DFT results

Crystal; Case; Theory; Remark; Zirconium 3d5/2 core-electron binding energy shift (ΔCEBE) from the same level in the substrate [eV]
OH-terminated m-ZrO2(-111) (4.5 bridging OH nm⁻²); "surface Zr atom (bonded to 6 O, and to F of the adsorbate; 1.6 Å below the adsorbate-free surface's top heavy atom; one of 2 alike) beside intact adsorbed HfF4, θ = 0.75 nm⁻²"; HSE06 ΔSCF on r2SCAN+rVV10 geometries; "its lab check passed, but had no case like this; a bond of the surface opens; less sure for a transition metal in a compound"; 0.10